DFT results

MgRh$_2$Si (#225) was studied in HSE12, where its cell volume per atom equals 13.0 Å^3/atom.
ScNbO$_4$ (#30) was studied in PET-OMAD-S (machine-learned potential), where its lowest ω$_{opt}$(Γ) (< 0 if imaginary) equals 143.9 cm^-1, its lattice thermal conductivity at 300 K, averaged over x, y and z equals 6.723 W/m-K and its directionally averaged lattice thermal conductivity at 300 K without isotope scattering equals 6.726 W/m-K.
Within DFT-r2SCAN, Sr$_2$NiO$_2$F$_2$ (#139) (remark: without LO-TO splitting) is found to have a highest Γ-point phonon frequency of 472 cm^-1.
MgInZr$_8$Au$_2$ (#139) was studied in DFT-r2SCAN, where its ρ$_{calc}$ equals 7.949 g cm⁻³, its average nearest-neighbor distance equals 3.073 Å, its a equals 4.569 Å, its c equals 25.27 Å and its average nearest-neighbor distance at the 12-coordinate Au site equals 3.066 Å.